Simulation summary

compound & symmetry & functional & result \\
\hline
As$_{4}$Nb$_{3}$Ta & C2, no. 5 & DFT-r2SCAN & mean distance from Nb to its 6 nearest neighbours 2.625 Å; mean distance from Ta to its 6 nearest neighbours 2.623 Å \\
Cu$_{4}$Nb$_{3}$O$_{12}$Ta & C2, no. 5 & DFT-HSE06 & mean distance from Nb to its 6 nearest neighbours 2.003 Å; mean distance from Ta to its 6 nearest neighbours 1.996 Å \\
TaNbV & Imma & DFT-r2SCAN & mean distance from Nb to its 6 nearest neighbours 2.616 Å \\
In$_{2}$NbO$_{8}$V & P2, no. 3 & DFT-r2SCAN & mean distance from Nb to its 6 nearest neighbours 1.997 Å; mean distance from V to its 6 nearest neighbours 1.909 Å \\
Cu$_{2}$NbO$_{6}$Ta & C2/m, no. 12 & DFT-HSE06 & mean distance from Nb to its 6 nearest neighbours 2.000 Å; mean distance from Ta to its 6 nearest neighbours 2.001 Å \\
NbS$_{8}$W$_{3}$ & C2/m, no. 12 & r²SCAN+D3(BJ) & mean distance from Nb to its 6 nearest neighbours 2.456 Å; mean distance from W to its 6 nearest neighbours 2.420 Å \\
Nb$_{3}$VW$_{4}$Zr$_{4}$ & P2/m, no. 10 & DFT-r2SCAN & mean distance from Nb to its 6 nearest neighbours 2.735 Å; mean distance from V to its 6 nearest neighbours 2.681 Å \\
Bi2TaNbO8 & P2 & DFT-r2SCAN & mean distance from Nb to its 6 nearest neighbours 2.016 Å; mean distance from Ta to its 6 nearest neighbours 2.009 Å \\